B3LYP-D4/C-PCM with no outer waters gives aqueous-phase [VF$_{4}$(H$_{2}$O)$_{2}$]− (six-coordinate octahedral, total spin 1) a min. bond length (V-F) of 1.896 Å, a maximum V–F bond length of 1.902 Å and a bond length R(V–OH₂) of 2.209 Å.

B3LYP-D4/C-PCM with no outer waters gives the water-solvated [VF$_{5}$(H$_{2}$O)] complex (octahedral, spin multiplicity 1) a min. bond length (V-F) of 1.723 Å, a maximum V–F bond length of 1.763 Å and a bond length R(V–OH₂) of 2.111 Å.